α-cristobalite SiO$_2$(101) surface with 4.9 single silanol groups per nm², surface O atom (bonded to Si, and to Y of the adsorbate; level with the adsorbate-free surface's top heavy atom; one of 2 alike) beside the adsorbed product of the step Y-O-H* + HfCl4 → Y-O-HfCl3* + HCl (earlier: YCp3 binds at O-H and loses Cp as CpH, then H2O replaces the grafted group's Cp with OH, releasing CpH (twice)), surface coverage 0.61 nm⁻²
functional: HSE06 ΔSCF on r2SCAN+rVV10 geometries
remark: its lab check passed, but had no case like this; one OH had gained or lost an atom beforehand, which the equation doesn't show; the product may have lower forms
core-level O 1s binding energy (from the vacuum level of the adsorbate-free surface, calibrated to one measured line): 536.07 eV
core-level O 1s binding-energy shift (relative to the substrate's own line): -1.88 eV